1. O₈PbSrW₂ (I4̄): HSE06+BSE binding energy of the lowest zero-momentum exciton 1.023 eV, spectral position of the lowest-energy bright exciton 4.254 eV, n(589 nm) with excitonic effects 2.200
2. Kr (Fm3̄m), +1% (111) biaxial strain: HSE06+BSE binding energy of the lowest zero-momentum exciton 2.033 eV, spectral position of the lowest-energy bright exciton 6.601 eV, n(589 nm) with excitonic effects 1.474 [experiment: unstrained Kr (solid, Fm-3m): exciton binding energy 1.5 eV (single crystal, n=1 Frenkel exciton), refractive index 1.367 (at 589 nm, 67 K)]